AgAs3 in I-42d, (100) surface by r2SCAN+rVV10 => work function 4.7 eV
PdCuC in P-1 by r²SCAN => density 8.55 g/cm³, energy above competing phases 95 meV/atom, cohesive energy 5.19 eV/atom, states at Fermi level 0.28 per eV per atom
BaGa2TiO6 in R3m by r²SCAN => computed least direct gap 2.82 eV
Mg2(BO3)(OH) in P21 by r2SCAN+rVV10 => shear modulus 23 GPa, Young's modulus 53 GPa
NaCaAs in P4/nmm, type: half-Heusler by the RPA on a second structure type (on r2SCAN's orbitals) => relative energy of the half-Heusler form by the RPA -21 meV per atom, absolute RPA energy difference from the half-Heusler form 21 meV per atom
MgV2Se4 in C2/m by HSE06+D3 => computed least direct gap 1.56 eV, density 5.40 g/cm³
Sr2CrTiO6 in Cmmm by r2SCAN+U => density 5.33 g/cm³, energy above competing phases 18 meV/atom
NiAl3SiN5 in R3m by r²SCAN => net magnetic moment 0.0 μB per atom